DFT results

1. orthorhombic CsHO(100) slab in Pnma, 8.8 Å slab: PBEsol ionization potential 3.57 eV